DFT results

Calculations on TcSi23O44(BO3) [P1] with r2SCAN yield a B0 of 37 GPa.

With r2SCAN, we obtain for RbBa3Sr4Ir4Ta4O24 [P-43m] a B0 of 195 GPa.